Calculated properties

a-InGaZnO4 cooled at a rate of 270 × 10¹² K/s, O atom (bonded to 3 In; 3.35 Å from the defect) at an O vacancy (charge +2; the missing O was bonded to 1 In and 2 Zn; nearest metals Zn at 2.6 Å, Zn at 2.7 Å, In at 3.1 Å, Zn at 3.5 Å and Ga at 3.6 Å) | r²SCAN (remark: not checked against measurements; a learned potential made the glass; includes a lasting rearrangement of the glass; without the cell's charged background, about 0.2 eV higher per unit of positive charge; with the core hole its sign may differ) | initial-state O 1s binding-energy shift (relative to its element's mean in the defect-free film): 0.15 eV | initial-state O 1s binding-energy shift (relative to the same atom without the defect): 0.39 eV
In-Ga-O in the amorphous phase (In:Ga at. ratio 1:1), O atom (neighbours Ga at 1.91 Å (which has 5 O), In at 2.09 Å (4 O), In at 2.13 Å (5 O); 3.06 Å from the defect) at an O vacancy (charge 0; the missing O was bonded to 2 In and 1 Ga; nearest metals In at 1.8 Å, In at 2.3 Å, Ga at 3.0 Å, Ga at 3.1 Å and Ga at 3.3 Å) | LAK with a full core hole on r2SCAN geometries (remark: such values missed their lab check; a learned potential made the glass) | shift of the onset of the O K-edge absorption (relative to the same atom without the defect): -0.62 eV | shift of the centroid of the O K-edge absorption (relative to the same atom without the defect): 0.23 eV
gas-phase dissociation Te(OH)(OMe) → Te(OMe) + OH | PBE0-D3(BJ)//ωB97X-D3(BJ) (remark: not checked against measurements) | bond dissociation energy at 0 K: 2.77 eV
silicon, O interstitial adjacent to substitutional Pt, charge +1, spin 1/2, about Cs symmetry, nucleus: Si with 3 Si at 2.36 to 2.39 Å and 1 Pt at 2.37 Å, 2.37 Å from the atom with the most spin, mean of 2 alike | r2SCAN on HSE06 geometries (remark: probably depends on the cell's size) | net spin on the atom (in its Voronoi cell): 0.068 electrons
bare W(110) surface, reaction Ru(EtCp)2 → C14H17Ru* + H* (by C-H scission; Ru(EtCp)2 = bis(ethylcyclopentadienyl)ruthenium) at a full inhibitor layer of ethanol (bound by EtOH → C2H5O* + ½ H2; 6.7 per nm²), less one molecule per cell,, in-plane cell area 1.48 nm², pressure of the gas 10 Pa | transition-state theory on r2SCAN+rVV10 (remark: not checked against measurements; assumes that the H is carried off; the reference layer relaxed to a lower form; with estimated vibrations) | log10 of the net rate per site in s⁻¹, ignoring competing reactions (150 °C): -9.4 | log10 of the net rate per site in s⁻¹, ignoring competing reactions (250 °C): -7.9 | log10 of the net rate per site in s⁻¹, ignoring competing reactions (350 °C): -6.9
L12 Al3Sc(111) / 6 atomic planes of rock-salt TiN(001) / L12 Al3Sc(111) junction, layer sequence from the bottom, lattice-matched with 3:10:3 surface cells, maximum strain of 2.3%, close-packed rows unrotated, leads aligned with each other | r²SCAN (remark: an idealized interface) | interlayer spacing (between the lower Al3Sc and the TiN): 2.56 Å | shortest Al-N distance (between the lower Al3Sc and the TiN): 2.09 Å | shortest Al-Ti distance (between the lower Al3Sc and the TiN): 2.81 Å | shortest Sc-N distance (between the lower Al3Sc and the TiN): 2.35 Å | shortest Sc-Ti distance (between the lower Al3Sc and the TiN): 3.03 Å
Mo_4 cluster on α-cristobalite SiO2(101) with 4.9 Si-CH3 groups per nm², lowest-energy structure found, unreacted with the surface | HSE06+D3(BJ)//r2SCAN+rVV10 (remark: the same calculation in r2SCAN+rVV10 missed its lab check) | binding energy per atom against free atoms (positive if bound): 2.04 eV
pyridine adsorbed on amorphous Si3N4 with 4.3 NH2 and 4.3 NH per nm², associative (non-dissociative) adsorption at 0.86 nm⁻² | r2SCAN+rVV10 (remark: one small patch, and a learned potential made the glass; the surface is metastable, as it has a lower form) | net Bader charge on the adsorbate: 0.00 e | vacuum level shift on adsorption: -0.54 eV
lanthanum-doped tetragonal Hf0.5Zr0.5O2 (space group P42/nmc) with La on 12.5% of its cation sites and compensating vacancies on 3.12% of its O sites, epitaxially strained to the (111) plane of the polar phase at +2% biaxial strain, in its own lowest-energy orientation, single Hf14Zr14La4O62 SQS | HSE06 on r2SCAN+rVV10 geometries (remark: not checked against measurements; the tetragonal cell is distorted, and is tetragonal only on average) | calculated band gap (counting any defect levels): 5.51 eV
gaseous Rh(OAc), name: (acetato)rhodium | binary-encounter-Bethe (BEB) theory on Hartree-Fock orbitals with an ωB97M-V threshold (remark: not checked against measurements; Hartree-Fock's electronic state may differ from DFT's) | electron-impact ionization rate coefficient (Maxwellian electrons, kT = 2 eV): 3.4e-16 m³/s | electron-impact ionization rate coefficient (Maxwellian electrons, kT = 3 eV): 2.6e-15 m³/s | electron-impact ionization rate coefficient (Maxwellian electrons, kT = 5 eV): 1.6e-14 m³/s | electron-impact ionization rate coefficient (Maxwellian electrons, kT = 10 eV): 8.6e-14 m³/s
monoclinic HfO2 (P21/c), vacancy of Hf, charge -1, spin 1/2, about C1 symmetry, nucleus: O with 1 O at 1.32 Å and 1 Hf at 2.73 Å, part of the defect and with the most spin | HSE (remark: the state is in doubt) | net p spin on the atom (in its PAW sphere): 0.537 electrons
gaseous bis(ethylcyclopentadienyl)magnesium (Mg(EtCp)2), C atom (bonded to 2 H and 2 C; one of 2 alike), free gas-phase molecule | HSE06 ΔSCF on r2SCAN+rVV10 geometries (remark: its lab check passed, but lacked some of these elements) | core-level C 1s binding energy (from the vacuum level, calibrated to one measured line): 290.55 eV | core-level C 1s binding-energy shift (relative to C bonded to 4 H in gaseous CH4): -0.29 eV
α-aluminum oxide, native Al interstitial, charge +2, spin 1/2, about C3 symmetry, nucleus: Al with 6 O at 1.91 to 1.99 Å and 1 Al at 2.25 Å, part of the defect, 2.25 Å from the atom with the most spin | r2SCAN on HSE06 geometries (remark: this charge is never the stable one) | quadrupole coupling eQVzz/h of ²⁷Al: -12.8 MHz | net spin on the atom (in its Voronoi cell): 0.201 electrons
Ta_Al defect 4.2 Å beneath the Al/Ni-terminated (110) surface of NiAl | RPBE on rescaled rev-vdW-DF2 geometries (remark: the same calculation in rev-vdW-DF2 missed its lab check on pure metals) | substitution energy (Ta taken from solid Ta, Al returned to solid Al): 1.28 eV
gas-phase dissociative ionization e⁻ + ReO3(OMe) → ReO2(OMe) + O⁺ + 2 e⁻ | r2SCAN-D4//ωB97X-D3(BJ) (remark: not checked against measurements) | thermochemical threshold energy at 0 K: 20.03 eV
amorphous-phase HfF4, reaction Hf* + F* + CH4(g) → Hf(CH3)* + HF(g) at a top Hf atom (originally bonded to 6 F), 1.39 nm² surface cell | rev-vdW-DF2//r2SCAN+rVV10 (remark: not checked against measurements; one site of one small amorphous model) | reaction energy of the ligand's uptake: 2.30 eV